DFT results

We ran r2SCAN meta-GGA on Sr3AgAl4 (Pmmn) and found that its N(E_F) is 0.43 per eV per atom.

We ran r2SCAN+rVV10 on monoclinic copper tin telluride (Cu5Sn2Te7) (No. 5) and found that its N(E_F) is 0.28 per eV per atom.

When Zr2Ti3Nb2 (C2/m) is calculated with r2SCAN meta-GGA, the N(E_F) is 1.19 per eV per atom.

We ran r2SCAN meta-GGA on YTiIr2Ga (I-4m2) and found that its N(E_F) is 0.61 per eV per atom.

We ran r2SCAN meta-GGA on Mg5Au2Zn (Pbam) and found that its N(E_F) is 0.29 per eV per atom.

We ran r2SCAN meta-GGA on orthorhombic calcium rhodium arsenide (Ca3Rh2As3) (No. 63) and found that its N(E_F) is 0.47 per eV per atom.

When Sc6Mg7 (R-3m) is calculated with r2SCAN meta-GGA, the N(E_F) is 1.18 per eV per atom.

We ran r2SCAN meta-GGA on ScPd2Sn2 (Pmmn) and found that its N(E_F) is 0.33 per eV per atom.

We ran r2SCAN meta-GGA on monoclinic intermetallic Zn3GaAl (No. 12) and found that its N(E_F) is 0.27 per eV per atom.

When rhombohedral intermetallic CrRh2Pd (No. 166) is calculated with r2SCAN meta-GGA, the N(E_F) is 0.87 per eV per atom.

We ran r2SCAN meta-GGA on orthorhombic intermetallic Sc5MgIr6 (No. 71) and found that its N(E_F) is 0.26 per eV per atom.

We ran r2SCAN meta-GGA on tetragonal calcium lanthanum palladium silicide (CaLaPd4Si4) (No. 123) and found that its N(E_F) is 0.51 per eV per atom.

When tetragonal intermetallic TiCuGa2 (No. 123) is calculated with r2SCAN meta-GGA, the N(E_F) is 0.38 per eV per atom.

We ran r2SCAN+rVV10 on 4Hb-TaS2 and found that its N(E_F) is 0.41 per eV per atom.

When tetragonal intermetallic NiAg3Au12 (No. 123) is calculated with r2SCAN meta-GGA, the N(E_F) is 0.32 per eV per atom.

We ran r2SCAN meta-GGA on hexagonal yttrium tin phosphide (Y5Sn3P) (No. 193) and found that its N(E_F) is 0.19 per eV per atom.

We ran r2SCAN meta-GGA on Ca2Zn7In (P-4m2) and found that its N(E_F) is 0.42 per eV per atom.

We ran r2SCAN meta-GGA on Zr4TiRh5 (P4/mmm) and found that its N(E_F) is 1.11 per eV per atom.

We ran r2SCAN meta-GGA on Au2In3Ga (P-4m2) and found that its N(E_F) is 0.30 per eV per atom.

When hexagonal tantalum vanadium silicide (Ta3V7Si6) (No. 189) is calculated with r2SCAN meta-GGA, the N(E_F) is 0.54 per eV per atom.

When cubic intermetallic BaPd4Sn12 (No. 204) is calculated with r2SCAN meta-GGA, the N(E_F) is 0.42 per eV per atom.

We ran r2SCAN meta-GGA on tetragonal palladium zinc antimonide (Pd6ZnSb) (No. 123) and found that its N(E_F) is 0.64 per eV per atom.

We ran r2SCAN meta-GGA on tetragonal intermetallic NbRhPtZn (No. 119) and found that its N(E_F) is 0.35 per eV per atom.

We ran r2SCAN meta-GGA on SrMg2PtGa (I4mm) and found that its N(E_F) is 0.50 per eV per atom.